Crystal & Functional & Remark & Adsorption energy vs. the gas-phase atom in the incorporated or restructured geometry [eV] \\
\hline
a single Al adatom at a B step (with a triangular microfacet) of Zn(0001) & r2SCAN+rVV10 & this method missed its lab check on metal adatoms; one such structure, met by chance & -3.304 \\
a single Pd adatom on Si(100)-(2×1), with one H on each dimer atom & r2SCAN+rVV10 & this method missed its lab check on metal adatoms; one such structure, met by chance & -4.065 \\